Calculated properties

DFT-r2SCAN predicts that molybdenum diffusion along the CSL heterointerface of Rh(111) and Al-terminated α-phase Al2O3(0001) (matched at 3:1 surface cells, rotated by 30°, Al2O3 strained by -2.2% and -2.2%) (remark: this method missed its lab check; an idealized interface; the cell's two interfaces act on each other across the thin layer) has a solute segregation energy from the preferred site in bulk rhodium (negative for binding) of -0.28 eV.
rev-vdW-DF2 gives the band of the antisymmetric deformation of CH3 bonded to C (4 modes per cell) at the reacting site after the step O-AlMe(OiPr)* + H2O → O-Al(OH)(OiPr)* + CH4 (earlier: AlMe2(OiPr) monomer binds at O-H and loses Me as CH4) on amorphous InGaZnO4 with 6.9 OH per nm² (1.2 nm² cell) (remark: not checked against measurements; one small patch, and a learned potential made the glass; the product may have lower forms) an integrated IR absorption intensity per cell, polarised along the surface normal of 6.5 km/mol.
BEEF-vdW on rescaled rev-vdW-DF2 geometries gives near-surface H out-diffusion in Mo(100) (the most weakly bound atom of an adsorbed layer of 10.1 H atoms/nm² (8 per cell), with the others left on the surface, from its most stable site up to 2.15 Å deep to that on the surface) (remark: not checked against measurements; the saddle leads to a state with another adatom moved) an overall barrier height excluding zero-point energy of 0.01 eV.
r2SCAN+rVV10 gives a single V adatom on bare InP(110) (remark: the adatom is metastable, as it's lower once it enters or rearranges the surface; it lies within the top layers, so is no ordinary adatom; functionals disagree on its spin) a shortest distance to an P atom at the most stable adsorption site of 2.54 Å, a had at the global-minimum site (zero at the clean surface's outermost atom) of -0.01 Å, a net atomic charge from Bader analysis at the most stable site of 0.99 e and an adatom local spin magnetic moment, magnitude, by Hirshfeld analysis at the energetically most favorable site of 2.71 μ_B.
DFT-HSE06 predicts that Mg on Hf's site next to Si on Hf's site in HfO2 in Pca21 (charge -3, spin 1/2, about C1 symmetry, nucleus: O with 1 Si at 1.70 Å and 2 Hf at 2.08 to 2.23 Å, 1.7 Å from the atom with the most spin) (remark: the electron may be partly the host's own; the sign means little, as η is near 1) has a ¹⁷O quadrupole coupling constant of -3.64 MHz and an EFG asymmetry parameter η of 1.
harmonic transition-state theory on RPBE//rev-vdW-DF2 predicts that CHCCCHCO* → CHCCCH* + CO* on Ir(100) has a base-10 logarithm of the forward reaction rate constant in s⁻¹ at 200 °C of 10.4, a base-10 logarithm of the forward reaction rate constant in s⁻¹ at 300 °C of 10.9, a base-10 logarithm of the forward reaction rate constant in s⁻¹ at 400 °C of 11.3 and a log₁₀(k_−1/s⁻¹), reverse step, per site with θ = 1 for each reacting adsorbate, T = 300 °C of -2.0.
ωB97M-V/SMD//B3LYP-D4 gives the first transition state in the aqueous oxidation of the Si-Si bond of SiF3-SiF3 (a cluster model of silicon) by peracetic acid (3 further explicit waters, etchant at 1 mol/L, multistep oxidation; at this point: Si-O forms) a Si(central)–Si(leaving) Wiberg index of 0.83, an intrinsic atomic orbital partial charge on the central silicon atom of 1.62 e and an IAO partial charge of the leaving silicon atom of 1.62 e.
PBEsol at r2SCAN's lattice gives S on O's site next to a vacancy of Zn in wurtzite ZnO in P63mc (charge 0, Cs symmetry, local vibrational mode: the 3rd highest of 4 found about its light atoms, in a phonon gap) (remark: its lab check passed, but had no case like this) a harmonic frequency of 336 cm⁻¹.
DFT-HSE06 gives a La–C defect pair (La_Zr–C_O) in m-zirconium(IV) oxide (in its lowest form at each charge) (remark: the supercell may bias an open shell's anisotropy; its two charges lie on unlike sites or axes; not checked against measurements) a thermodynamic transition level ε(+3/0) relative to the valence band maximum at a hydrostatic volumetric strain of -1.5% of 3.076 eV, a thermodynamic transition level ε(+3/0) relative to the valence band maximum at a hydrostatic volumetric strain of +1.5% of 3.003 eV, a defect level E(+3/0) − Ev, (001) biaxial strain of +2% of 3.080 eV, a (+3/0) charge transition level above the VBM at -1% strain under uniaxial stress along [100] of 3.059 eV and a (+3/0) charge transition level above the VBM at +1% strain under uniaxial stress along [100] of 3.005 eV.
r2SCAN+rVV10 predicts that the band of the bend of OH bonded to Si (mixed with the Si-O stretch of OH bonded to Si; motion of the slab's own bonds; the higher in wavenumber of 2 such; one mode per cell) at the reacting site after the step Mo(CO)6 → Mo(CO)5* + CO on (101) surface of α-cristobalite SiO2 with 4.9 Q³ silanols/nm² (1.6 nm² cell) (remark: the product may have lower forms) has a weight of the assigned motion in the band of 55 %.
DLPNO-CCSD(T)/CBS//B3LYP-D4 plus ωB97M-V/SMD solvation predicts that the aqueous cleavage of the Ge-H bond of GeH3-H by F⁻ with NH4⁺ (3 further explicit waters, etchant at 1 mol/L, its parts already together, direct path with no adduct) (remark: this method missed its lab check; ωB97M-V's barriers for Ge and SiGe are far above those from measured etch rates) has an effective activation Gibbs energy at 25 °C (maximum rise above the lowest preceding minimum, reactants included) of 163.1 kJ/mol and a log10 of the pseudo-first-order Eyring rate constant per bond in s⁻¹ at 25 °C and 1 mol/L preassociated etchant of -15.8.
DFT-r2SCAN gives the 14 O atoms (those within 4 Å of the defect) at an O vacancy holding two H (charge 0; as two H on metals; the missing O was bonded to 2 In, 1 Ga and 1 Zn; nearest metals Zn at 2.1 Å, Ga at 2.1 Å, In at 2.2 Å, In at 2.3 Å and In at 3.4 Å) in amorphous InGaZnO_x (In/Ga/Zn molar ratio 5/1/3) (remark: not checked against measurements; a learned potential made the glass) a mean O 1s binding energy shift in the initial-state approximation, relative to the same atoms without the defect of -0.04 eV.
RPBE on r2SCAN+rVV10 geometries gives single V atom on free-standing monolayer 1H-MoTe2 with a single Mo vacancy (remark: not checked against measurements; a trap on the path costs more to leave; leaving the opening costs more) a penetration barrier through the sheet from the landing site of 0.01 eV.
DFT-HSE06 gives Ga on Sb's site in zinc-blende GaSb in F-43m (net spin 0 μB at charge 0 and 1 μB at charge -1) (remark: the spin is unsure; depends on the cell's size; such values missed their lab check) an emission FWHM at 0 K for electron capture in charge state 0 of 0.05 eV and a PL band width W(0 K) for hole capture by the -1 state of 0.05 eV.
RPBE//rev-vdW-DF2 predicts that SiH3N(CH3)2 adsorbed on Si-terminated CoSi2(111) precovered with 1.8 PF3 per nm² (1.12 nm² cell) (remark: the same calculation in rev-vdW-DF2 missed its lab check on clean surfaces) has an adsorbate binding energy (negative = attractive) of 0.29 eV and a ΔE_ads relative to the clean surface (positive = weaker adsorption) of 0.22 eV.
RPBE on r2SCAN geometries gives one impact of a neutral 25 eV Ar atom on β-Si3N4(0001) with 6.0 NH2 and 6.0 NH per nm², after 6.0 exchanges per nm² of NH2 for F (incident along the normal, on a line that passes 0.14 Å from H 0.7 Å above the top and 0.53 Å from N 0.2 Å below the top, slab at 0 K, at the moment of the greatest force on the projectile) (remark: not checked against measurements; one trajectory, not a mean) an E_pot relative to the resting slab plus the isolated projectile of 12.11 eV.
rev-vdW-DF2//r2SCAN+rVV10 predicts that the reaction Hf(NMe2)3* → Hf(NMe2)2* + NMe2* (further dissociation; following Hf(NMe2)4 → Hf(NMe2)3* + NMe2*; the grafted Hf is bonded to one N of the surface) on bare cubic TaN(100), distorted (1.54 nm² cell) (remark: not checked against measurements; its electronic state is in doubt; the ideal slab's distortion is peculiar to this cell) has an energy of reaction of 0.98 eV and a ΔEr (product at best site found) of 0.67 eV.
DFT-r2SCAN gives a Ga atom (bonded to 4 O; 3.91 Å from the defect) at an O vacancy (charge +2; the missing O was bonded to 1 In, 1 Ga and 1 Zn; nearest metals In at 2.1 Å, Zn at 2.3 Å, Ga at 2.6 Å, Ga at 3.7 Å and Ga at 3.9 Å) in amorphous InGaZnO_x (In/Ga/Zn molar ratio 1/2/1) (remark: not checked against measurements; a learned potential made the glass; without the cell's charged background, about 0.2 eV higher per unit of positive charge; with the core hole its sign may differ) an initial-state ΔBE(Ga 1s) vs. the Ga mean in the defect-free film of -0.33 eV and a defect-induced initial-state shift in the Ga 1s binding energy of the same atom of 0.17 eV.
DD-PBE0 on HSE06 geometries gives the In–vacancy pair (v_Ge–In_Ge) in germanium (Ge) (at the measured lattice, charge -2, spin 1/2, about C2h symmetry, nucleus: Ge with 3 Ge at 2.45 to 2.50 Å and 1 In at 2.86 Å, with the most spin, mean of 4 alike) (remark: probably depends on the cell's size; sensitive to the k-mesh; the isotropic part lacks core polarization) an a_iso(⁷³Ge) of -44.5 MHz and a uniaxial part (A∥ − A_iso)/2 of the Ge-73 hyperfine tensor of -4.18 MHz.
DFT-PBEsol gives a single rhodium atom on the (111) face of palladium a shortest distance to an Pd atom at the most stable adsorption site of 2.46 Å, a had at the global-minimum site (zero at the clean surface's outermost atom) of 1.80 Å, a net atomic charge from Bader analysis at the most stable site of 0.13 e, an adatom local spin magnetic moment, magnitude, by Hirshfeld analysis at the energetically most favorable site of 1.09 μ_B and a hcp-hollow energy minus fcc-hollow energy of 0.010 eV.
DFT-r2SCAN predicts that a periodically ordered alloy containing 1 Bi_N per 8 N lattice sites in aluminium nitride (AlN) in P63mc (wurtzite structure, neutral Al8N7Bi cell of symmetry P3m1) has a mean a-axis lattice parameter in terms of the host cell of 3.275 Å and a mean cell parameter c, normalised to the host cell of 5.259 Å.
DFT-r2SCAN predicts that substitutional C on the O site in α-gallium sesquioxide (remark: the spin is unsure) has a no. of unpaired e⁻ (charge +6) of 0.0.
LAK on r2SCAN geometries gives SiGe (F-43m) with O on 3.12% of the Ge sites (7.3×10²⁰ cm⁻³) (ordered alloy, periodic array of neutral dopants, at the undoped r2SCAN lattice, site symmetry mm2, no spin-orbit coupling) (remark: not checked against measurements) an energy of the lowest VBM-derived level in the doped crystal relative to the undoped VBM of -0.180 eV, a share of the valence-band-edge spectral weight in the lowest split level of 49 %, a doping-induced shift of the second-lowest VBM-derived level of 0.037 eV, a spectral weight w of the second-lowest-lying state split from the VB edge of 30 %, a shift of the third-lowest valence-band-edge sublevel upon doping of 0.783 eV and a share of spectral weight in the third-lowest sublevel of the split VBM of 12 %.
transition-state theory on RPBE//r2SCAN+rVV10 predicts that the reaction SiH2Cl* → SiH2* + Cl* (decomposition of an adsorbed fragment; the group's Cl moves to a surface Ge atom that is three or more bonds from its site, and its Si atom bonds to a surface Ge atom that is two bonds from its site) at the two atoms of one dimer (Ge-SiH2Cl and Sn-Cl) on otherwise unpassivated Ge(001)-(2×1) (2.56 nm² cell) (remark: r2SCAN+rVV10 missed its lab check on barriers; a higher saddle may lie on the way; a lower path may exist; a state with two lone dangling bonds may have a lower, spin-polarized form; other bonds change too; the reference surface relaxed to a lower form) has a log10 of the rate constant in s⁻¹ at 300 °C of 0.5.
DFT-r2SCAN predicts that Si-site Bi impurity at the 90-degree Shockley partial dislocation in cubic elemental silicon (Si) in Fd-3m (Burgers vector 1/6⟨112⟩, line along ⟨110⟩, glide plane (111), core structure: glide set, with the single-period reconstruction, one defect per 15.4 Å of line) (remark: this method missed its lab check) has a segregation energy to the dislocation with EF at VBM + 0.08 eV, sign chosen so that positive means attraction of 0.48 eV and a segregation energy to the dislocation with EF at VBM + 0.59 eV, sign chosen so that positive means attraction of 0.52 eV.
transition-state theory on r2SCAN+rVV10 predicts that a single Mo adatom on Ir(1 ML, pseudomorphic)/Cu(111) (remark: not checked against measurements; the added element's arrangement is assumed; the prefactor is assumed, and may be tenfold off) has a single-path hopping rate in the most favourable direction at 25 °C of 320000 s⁻¹.
TASK predicts that O-vacancy defect near the interface between Al2SiO5 and GaN(0001) (4.0 Å into the amorphous Al2SiO5 from interface 1, the Ga face, (0001), of GaN against Al2SiO5, at a site bonded to 2 Al + 1 Si) (remark: one site in one model; a metastable level in HSE06; a nearby site is lower; a lower state of another sort isn't counted; includes a wider rearrangement of the stack; the same calculation in HSE06 missed its lab check) has a +1/0 CTL relative to the GaN VBM of 1.91 eV.
ωB97X-D3(BJ) gives the vapor-phase oxidative addition (OA) step Ru(CH2CHCHCH2)(CO)2 + HBr → RuH(CH2CHCHCH2)Br(CO)2 (remark: a species has a lower, rearranged form) a q(Ru) (Hirshfeld, product) of 0.28 e.
HSE06 ΔSCF gives a Si atom (bonded to 3 Si at 2.32 to 2.36 Å and 1 Ge at 2.39 Å; 3.8 Å from the defect's centre; 7.8 Å into the Si0.75Ge0.25 from the interface) at a Ge vacancy (charge -1; spin moment 1 μB; 7.7 Å into the Si0.75Ge0.25 from the interface) in a stack of SiO2 on (001)-oriented Si0.75Ge0.25 strained to match the silicon lattice (remark: atoms' shifts narrowly missed their lab check; one small model of the interface; the alloy is an ordered stand-in; the mean of any spin-split line; the frozen core made Si's shifts 12% too large in test molecules) a XPS binding-energy shift of Si 2p from the same atom's defect-free value of -0.55 eV.
DFT-r2SCAN predicts that Be migration by the interstitial mechanism in NbB2 in P6/mmm (remark: not checked against measurements; the ideal crystal is unstable in this method) has a migration barrier within the (001) plane of 1.63 eV, a migration barrier in all three dimensions of 1.71 eV, a solution energy at the highest saddle point, relative to bulk Be of 6.65 eV, an energy of the true interstitial relative to the lowest-energy configuration, in which it occupies a host site of 0.82 eV and a migration barrier for purely interstitial diffusion, without occupying a host lattice site of 0.80 eV.
LAK on r2SCAN geometries gives an O atom (bonded to 2 Ga and 1 Zn; 3.75 Å from the defect) at an O vacancy holding one H (charge +1; as H on metal; the missing O was bonded to 1 In, 1 Ga and 2 Zn; nearest metals Ga at 1.9 Å, Zn at 2.3 Å, In at 2.5 Å, Zn at 2.6 Å and Ga at 3.2 Å) in amorphous InGaZnO_x (In/Ga/Zn molar ratio 3/2/1) (remark: such values missed their lab check; a learned potential made the glass; includes a lasting rearrangement of the glass) a NQCC C_Q for ¹⁷O of 5.04 MHz.
DFT-r2SCAN gives nitrogen substituting for oxygen together with added hydrogen near the amorphous HfO2/amorphous In2O3 interface (5.5 Å into the amorphous In2O3 from interface 1) (remark: one site in one model; one charge is only metastable; the glass itself may hold the carrier; the passivant doesn't stay bonded at the defect; includes a wider rearrangement of the stack; an unsure charge correction; the same calculation in HSE06 missed its lab check) an ε(+4/+2) − E_VBM, a-In2O3 of 1.87 eV.